Calculated properties

Compound & Case & Theory & Remark & Core-level Ga 2p3/2 binding-energy shift (relative to the substrate's own line) [eV] \\
\hline
pristine GaAs(110) & surface Ga atom (bonded to 3 As, and to Cl and Zr of the adsorbate; 0.6 Å below the adsorbate-free surface's top heavy atom) beside intact adsorbed ZrCl4, adsorbed at a surface density of 0.74 × 10¹⁴ per cm² & PBEsol ΔSCF on r²SCAN+rVV10 geometries & its lab check passed, but had no case like this & 0.24 \\
pristine GaN(101̄0) & surface Ga atom (bonded to 3 N, and to C of the adsorbate; 0.1 Å below the adsorbate-free surface's top heavy atom) beside intact adsorbed hexafluoroacetylacetone (enol), adsorbed at a surface density of 1.01 × 10¹⁴ per cm² & PBEsol ΔSCF on r²SCAN+rVV10 geometries & its lab check passed, but had no case like this; at best metastable, as a reacted form is lower & 0.64 \\
clean β-Ga₂O₃(010) surface & surface Ga atom (bonded to 3 O, and to Cl of the adsorbate; 0.2 Å below the adsorbate-free surface's top heavy atom) beside reacted AlMe2Cl (split into CH3AlCl (on Ga and O) and CH3 (on Ga)), adsorbed at a surface density of 0.73 × 10¹⁴ per cm² & PBEsol ΔSCF on r²SCAN+rVV10 geometries & its lab check passed, but had no case like this; the surface is metastable, as it has a lower form; other products may be lower & 0.17 \\
amorphous InGaZnO4 with 6.9 OH per nm² & surface Ga atom (bonded to 3 O, and to N of the adsorbate; 0.9 Å below the adsorbate-free surface's top heavy atom) beside reacted Hf(NEtMe)4 (turned into C12H33HfN4 (with H from the slab, on Ga and O)), coverage 0.43 per nm² & HSE06 ΔSCF on r²SCAN+rVV10 geometries & its lab check passed, but had no case like this; one small patch, and a learned potential made the glass; the surface is metastable, as it has a lower form; other products may be lower & 0.20 \\